Computed values

At the r2SCAN meta-GGA level, a Sb atom occupying a Ge lattice site (site 3 of 3) in tetragonal Si6Ge5Sn in P-4m2 (1 in 20) shows a substitution energy of 1.0 eV.
According to DFT (PBEsol), Z-phase TaCrN has a N(E) within ~0.4 eV of E_F of 0.364 states/eV per atom, an isotropic shear modulus μ (Hill approximation) of 188.3 GPa, an E_Hill of 473.4 GPa, a stiffness matrix element C11 of 613.1 GPa, a stiffness matrix element C12 of 276.5 GPa and a stiffness matrix element C13 of 150.8 GPa.
At the MACE-MPA-0 (machine-learned potential) level, a K atom occupying a Ba lattice site in rhombohedral NaBa3RuO6 in R-3c (1 in 12) (remark: not the ground state) shows a substitution energy of 2.6 eV.
At the DFT-LDA level, an Ir atom occupying a Sn lattice site in Cr3Si-type Mo3Sn (1 in 8) shows a N(E) within ~0.4 eV of E_F of 0.636 states/eV per atom.
At the DFT (PBEsol) level, tetragonal RhNbO4(100) in I4_1md (10.1 Å film) shows a calculated band gap of 0.0 eV.
According to BEEF-vdW, a neutral Cd-on-Sn antisite in rhombohedral Cd3Sn3WO12 in R3 (38-atom cell) has a total spin moment per cell of 2 μB and a largest atomic spin magnetic moment of 0.326 μB.
At the HSE06 hybrid DFT level, the (11-20) surface of Ru2Co3Ni in P3m1 (6.5 Å film) shows a largest atomic spin magnetic moment of 2.169 μB.
According to PET-MAD-S 1.6+D3(BJ) (machine-learned potential), Li2Ga2SeS3 in C2 has a formation energy from the elements of -1.2 eV per atom.
According to HSE06 hybrid DFT, a nanosheet of triclinic NiCO5 in P1 (1 layer) (remark: doubtful: the run may have ended in a false, metastable or unconverged electronic or spin state) has a largest atomic spin magnetic moment of 1.592 μB and a hole effective mass (harmonic mean over directions) of 1.885 m_0.
According to r2SCAN+D3(BJ), a neutral interstitial O atom in tetragonal YRhPtSi2 in I-4m2 (25-atom cell) has a N(E) within ~0.4 eV of E_F of 0.459 states/eV per atom.
At the PBEsol+D3(BJ) level, orthorhombic CaSrZnBi2 in Cmc2_1 (remark: doubtful: it includes the strain energy of another functional's geometry) shows a formation energy from the elements of -0.6 eV per atom.
At the r2SCAN meta-GGA level, a Sb atom occupying a Mg lattice site in magnesium metasilicate post-perovskite in Cmcm (1 in 12) shows a total spin moment per cell of 1 μB and a largest atomic spin magnetic moment of 0.198 μB.